Task: estimate the HSE06 ΔSCF on r2SCAN+rVV10 geometries result for an I atom (bonded to Ti, and to Si of the surface; one of 3 alike) of intact adsorbed TiI4 on bare Si(100), with buckled dimers (p(2×2)) (coverage 0.85 per nm²) (remark: its lab check passed, but had no case like this; at best metastable, as a reacted form is lower; less sure, as electrons probably drifted into a level that the hole pulls down).
Answer: I 3d5/2 BE (vs. E_vac of the adsorbate-free surface, one-point calibration to experiment) 625.15 eV